When the (010) surface of Au2S3 (space group Fdd2) (10.8 Å film) is calculated with PBE, the surface energy is 0.30 J/m².

When Fe12Pt2SiGe (space group I4/mmm) is calculated with r²SCAN, the net moment is 2.04 μB per atom.

When AlN (P63mc) is measured, the electron affinity is 1.9 eV. When the (110) zinc blende aluminium nitride surface (film 7.7 angstroms in thickness) is calculated with PBE, the electron affinity is 3.17 eV.

We ran PBEsol on a (11-20) film of CdHgTe2 (about 7 Å thick ({110} on the underlying cubic axes), with Se for the outermost Te) and found that its ionization potential is 5.50 eV.

When the (10-10) NiAs-type PtSb surface (space group P6_3/mmc) (film 11.0 angstroms in thickness) is calculated with PBE, the mean distance to the nearest neighbour is 2.748 Å, the distance between the film's outermost nuclei is 9.386 Å and the shortest distance between two atoms is 2.726 Å.

When the point defect Al(Ge) (site 4 of 5) in SiGe7 (space group Amm2) (1/28 substitution) is calculated with optB86b-vdW (remark: doubtful: it includes the strain energy of another functional's geometry), the substitution energy is 0.08 eV.

When the (100) surface of GaAl2NP2 (space group I-4m2) (5.5 Å film) is calculated with PBE, the ionization potential is 4.86 eV.

When the (001) surface of WMo (space group Pmmm) (4.4 Å film) is calculated with PBE, the work function is 4.52 eV.

When the sodium palladium carbide Na2PdC2 (space group P-3m1) is calculated with r²SCAN, the energy of formation is -0.09 eV per atom.

When the point defect In(W) in WMoS3Te (space group P3m1) (1/4 substitution) is calculated with LDA (remark: doubtful), the calculated widest gap near the Fermi level is 0.384 eV.

We ran PBEsol on the (100) surface of monoclinic GaAlO3 (space group C2/m) (11.7 Å film) and found that its electron affinity is 3.73 eV.

When the neutral point defect Vac(O) (next to 1 Mg and 3 Zn) in magnesium cadmium zinc oxide Mg3CdZn2O6 (space group P3m1) (relative to the pure elements, supercell of 36 atoms) is calculated with PBE (remark: doubtful: it includes the strain energy of another functional's geometry), the defect formation energy is 4.17 eV.

We ran PET-OMAD-S (machine-learned potential) on half-Heusler lithium zinc arsenide (space group F-43m) and found that its shear modulus (Hill average) is 41.46 GPa, its Young's modulus (Hill average) is 100.3 GPa, its elastic constant C11 is 103.3 GPa, its elastic constant C12 is 34.75 GPa, its elastic constant C44 is 47.07 GPa and its Poisson's ratio (Hill average) is 0.210.

We ran PBEsol on the (0001) surface of Fe2O3 (space group R-3c) (6.6 Å film) and found that its mean distance to the nearest neighbour is 1.833 Å, its distance between the film's outermost nuclei is 5.146 Å and its shortest distance between two atoms is 1.797 Å.

We ran r²SCAN on Ti substituting for Ta in TaWMo (space group I4mm) (1 in 9) and found that its density of states within about 0.4 eV of the Fermi level is 0.437 states/eV per atom.

When the (010) Al3PAsSb surface (space group Cm) (film 6.1 angstroms in thickness) is calculated with HSE06@PBE, the ionization potential is 5.66 eV.